Simulation summary

With r²SCAN+rVV10, we obtain for BiSb₃O₄Br₄ (space group Amm2, no. 38) a crystal density of 6.57 g cm⁻³, a decomposition energy (negative if stable) of 16 meV/atom and an atomisation energy per atom of 3.52 eV/atom.
With HSE06 hybrid DFT, we obtain for GdAg3Te3 (space group R-3) a calculated direct band gap of 1.78 eV.